At the r2SCAN ΔSCF on r2SCAN+rVV10 geometries level, a Br atom (bonded to Ti; one of 4 alike) of intact adsorbed TiBr4 on Si(100)-(2×1), with one OH and one H on each dimer, and every OH on the same side of the row (coverage 0.85 per nm²) (remark: its lab check passed, but had no case like this; the surface is metastable, as it has a lower form; less sure, as electrons probably drifted into a level that the hole pulls down) shows a binding energy E_b of the bromine 3d5/2 level with respect to the vacuum level of the surface without adsorbates (calibrated to one measured line) of 73.77 eV. At the r2SCAN ΔSCF on r2SCAN+rVV10 geometries level, a Br atom (bonded to Hf of the surface) of reacted HBr (split into Br (on Hf) and H (on O)) on bare a-HfO2 surface (adsorbed at an areal density of 0.84/nm²) (remark: its lab check passed, but had no case like this; one small patch, and a learned potential made the glass; other products may be lower) shows a binding energy E_b of the bromine 3d5/2 level with respect to the vacuum level of the surface without adsorbates (calibrated to one measured line) of 73.87 eV. According to HSE06 ΔSCF on r2SCAN+rVV10 geometries, a Br atom (no bond to the surface; accepting 3 H bonds from O) of reacted HBr (split into Br (with no bond to the surface) and H (on O)) on (3OH + H2O)/AlN(0001) with one adsorbate on each top-layer Al (adsorbed at an areal density of 1.00/nm²) (remark: its lab check passed, but had no case like this; the slab has an unscreened polarization field; the surface is metastable, as it has a lower form; the slab's own field lowers the top's lines by roughly 0.55 eV against the substrate's; other products may be lower) has a binding energy E_b of the bromine 3d5/2 level with respect to the vacuum level of the surface without adsorbates (calibrated to one measured line) of 72.68 eV. According to HSE06 ΔSCF on r2SCAN+rVV10 geometries, a Br atom (bonded to Ti, and to Al of the surface; Br-Ti 2.77 Å, Br-surface Al 2.39 Å; one of 2 alike) of intact adsorbed TiBr4 on bare α-Al2O3(0001) (coverage 0.73 per nm²) (remark: its lab check passed, but had no case like this; partly dissociated, with a bond stretched by over 18%) has a binding energy E_b of the bromine 3d5/2 level with respect to the vacuum level of the surface without adsorbates (calibrated to one measured line) of 74.40 eV.